We ran PBEsol on a 2-atom W cluster on Si(100)-(2×1):H with one H on each dimer atom (lowest-energy isomer located, incl. any surface reaction) (remark: the same calculation in r2SCAN+rVV10 missed its lab check; an atom lies within the surface; includes the cost of raising sunken adatoms to the surface; it reacts with the surface, and a lower structure may well be missing) and found that its energy per atom to break the cluster up completely into isolated adatoms on the surface is 0.97 eV.
We ran PBEsol on Ru_3/SiO₂(101) (α-cristobalite, 4.9 Si-CH₃ nm⁻²) (most favorable adsorption geometry found, cluster unreacted with the surface) (remark: the same calculation in r2SCAN+rVV10 missed its lab check; rests on an intact structure that is metastable against reacting with the surface) and found that its energy per atom to break the cluster up completely into isolated adatoms on the surface is 1.76 eV, its energy per metal atom referenced to the bulk phase of the metal is 4.43 eV and its average binding energy per atom of the supported cluster, free-atom reference (positive = bound) is 3.34 eV.
We ran RPBE on a 3-atom Pt cluster on TiN(111), with a full layer of F in the places of the next N (lowest form found, including any reaction with the surface) (remark: the same calculation in r2SCAN+rVV10 missed its lab check; may include a change of the surface itself; it reacts with the surface, and a lower structure may well be missing; an idealized termination) and found that its energy per atom to break the cluster up completely into isolated adatoms on the surface is 1.49 eV, its energy per metal atom referenced to the bulk phase of the metal is 0.94 eV and its average binding energy per atom of the supported cluster, free-atom reference (positive = bound) is 3.89 eV.
When a 2-atom Ni cluster on θ-TaN(0001), with a full layer of NH in the places of the next N (lowest form found, unreacted with the surface) is calculated with PBEsol (remark: the same calculation in r2SCAN+rVV10 missed its lab check; rests on an intact structure that is metastable against reacting with the surface; an idealized termination), the energy per atom to break the cluster up completely into isolated adatoms on the surface is -0.49 eV, the E_(N−1) + E_1 − E_N (adsorbed clusters and isolated adatom) is -0.98 eV, the energy per metal atom referenced to the bulk phase of the metal is 2.67 eV and the average binding energy per atom of the supported cluster, free-atom reference (positive = bound) is 2.79 eV.
When a 4-atom Pd cluster on the bare α-Al₂O₃(0001) surface (most favorable adsorption geometry found, cluster unreacted with the surface) is calculated with PBEsol (remark: the same calculation in r2SCAN+rVV10 missed its lab check; the flat form isn't level), the energy per atom to break the cluster up completely into isolated adatoms on the surface is 1.08 eV, the E_(N−1) + E_1 − E_N (adsorbed clusters and isolated adatom) is 2.12 eV, the energy per metal atom referenced to the bulk phase of the metal is 1.66 eV, the average binding energy per atom of the supported cluster, free-atom reference (positive = bound) is 2.78 eV and the energy required to break up into separate 2- and 2-atom clusters on the surface is 2.61 eV.
When a 6-atom Nb cluster on Cu(111) (lowest form found, unreacted with the surface) is calculated with r2SCAN+rVV10 (remark: this method missed its lab check; a larger cell may hold a lower, longer shape), the energy per atom to break the cluster up completely into isolated adatoms on the surface is 1.90 eV, the E_(N−1) + E_1 − E_N (adsorbed clusters and isolated adatom) is 2.33 eV, the energy per metal atom referenced to the bulk phase of the metal is 1.43 eV, the average binding energy per atom of the supported cluster, free-atom reference (positive = bound) is 5.33 eV, the energy required to break up into separate 4- and 2-atom clusters on the surface is 2.04 eV and the energy required to break up into separate 3- and 3-atom clusters on the surface is 2.32 eV.
When a cluster of 4 Ag atoms on the clean β-Si₃N₄(0001) surface (most favorable adsorption geometry found, cluster unreacted with the surface) is calculated with PBEsol (remark: the same calculation in r2SCAN+rVV10 missed its lab check; the surface is metastable, as it has a lower form), the energy per atom to break the cluster up completely into isolated adatoms on the surface is 0.22 eV, the E_(N−1) + E_1 − E_N (adsorbed clusters and isolated adatom) is 0.39 eV, the energy per metal atom referenced to the bulk phase of the metal is 0.45 eV, the average binding energy per atom of the supported cluster, free-atom reference (positive = bound) is 2.64 eV and the energy required to break up into separate 2- and 2-atom clusters on the surface is 0.27 eV.
When adsorbed In cluster of size n = 5 on an isolated MoS₂ monolayer with a 1/16 fraction of S vacancies in its top S plane (most favorable adsorption geometry found, cluster unreacted with the surface) is calculated with PBEsol (remark: the same calculation in r2SCAN+rVV10 missed its lab check; each separated part has a vacancy of its own), the energy per atom to break the cluster up completely into isolated adatoms on the surface is -0.23 eV, the E_(N−1) + E_1 − E_N (adsorbed clusters and isolated adatom) is -0.59 eV and the energy required to break up into separate 3- and 2-atom clusters on the surface is -0.49 eV.